| crystal | space group | system | method | remark | result |
|---|---|---|---|---|---|
| LaSiZn₃ | I4mm | - | HSE | - | V/N 19.1 Å³/atom |
| LiMgO₃Tl | Imm2 | - | r²SCAN | - | calculated bandgap 1.25 eV |
| ordered Cu₂ZnSiSe₂.₅S₁.₅ | P1 | shear strain of +4.5% between the [001] and [100] directions | PBE0 | - | calculated bandgap 2.76 eV |
| Zr2PdSb3 | P-4m2 | - | PET-OMat-S (machine-learned potential) | - | softest optical mode frequency at q = 0 (negative if unstable) 71.57 cm-1 |
| BSi2As | I-42d | -1.5% biaxial strain in the (001) plane | HSE | - | a 4.995 angstrom; lattice constant c 10.12 angstrom; crystal density 3.733 g cm⁻³; average nearest-neighbor distance 2.098 angstrom; minimum first-shell coordination distance d_min of As 2.366 angstrom; maximum distance from As to its first-shell neighbors 2.366 angstrom |
| Pd₃Zn | Pm-3m | - | LDA | - | softest optical mode frequency at q = 0 (negative if unstable) 144.0 cm-1 |
| O | C2/m | - | PET-MAD-S 1.6+D3(BJ) (machine-learned potential) | without LO-TO splitting | highest phonon wavenumber at q = 0 (without LO–TO splitting) 1491 cm-1 |
| HfZrSbP | R3m | - | PET-OMat-S (machine-learned potential) | - | stiffness matrix element C44 95.84 GPa; Voigt-Reuss-Hill Poisson ratio ν_VRH 0.265; vL (polycrystal) 4.843 km/s; S-wave velocity of the polycrystalline material 2.737 km/s; Debye temperature from elastic constants 328.0 K |
| IrPt₃ | Cmmm | - | r²SCAN | - | λe-ph 0.564; electron mean free path at 300 K 3.990 nm |
| CaRh₂SrZn | Imm2 | - | GGA-PBEsol | without LO-TO splitting | highest phonon wavenumber at q = 0 (without LO–TO splitting) 226 cm-1 |
| Cs₂Pb₂Se₄Sr | C2/m | -1.5% (001) biaxial strain, out-of-plane dimension fixed | SevenNet-l3i5 (machine-learned potential) | - | energy difference ΔE with respect to the unstrained lattice 2.264 meV per atom; mean in-plane stress σ∥ (positive = tensile) -0.646 GPa |
| Nb4Ru | Fmmm | - | PET-OMat-S (machine-learned potential) | - | E_form -0.04 eV per atom |
| AgAu₅Zn₂ | I4/mmm | - | GGA-PBEsol | - | calculated bandgap 0.00 eV |
| Be2Ge2P3Bi | C2 | - | r²SCAN | - | E_form -0.13 eV per atom |
| magnesium telluride (MgTe) | R3m | P = 1 GPa | GGA-PBEsol | - | softest optical mode frequency at q = 0 (negative if unstable) 30.92 cm-1; average κL at 300 K 5.904 W/m-K; basal-plane (⊥ c) lattice thermal conductivity at T = 300 K 5.941 W/m-K; lattice thermal conductivity in the c direction at 300 K 5.830 W/m-K; direction-averaged lattice contribution to the thermal conductivity at 300 K with every element isotopically pure 6.054 W/m-K |
| O₆Sb₂SnSr | R3 | - | MACE-MPA-0 (machine-learned potential) | - | bulk modulus 35 GPa |